DFT results

| Formula | Space group | Functional | E_form [eV per atom] |
|---|---|---|---|
| tetragonal LiLuO2 (lithium lutetium oxide) | I41/amd, No. 141 | r²SCAN | -3.2 |
| trigonal KFe3CrO7 (potassium iron chromium oxide) | P3, No. 143 | r²SCAN | -1.8 |
| orthorhombic LiLa4CuO8 (lithium lanthanum copper oxide) | Cmmm, No. 65 | GGA-PBE | -2.8 |
| tetragonal Rb4K2Kr3Te3 | I4/mmm, No. 139 | r²SCAN | -0.9 |
| hexagonal LaMgCu intermetallic | P-62m, No. 189 | GGA-PBE | -0.2 |
| orthorhombic KSnF5 (potassium tin fluoride) | Cmcm, No. 63 | GGA-PBE | -2.6 |
| InTaS2 | R3m | r2SCAN+rVV10 | -1.0 |
| monoclinic Pa2O3Cl4 | C2/m, No. 12 | r2SCAN+rVV10 | -3.0 |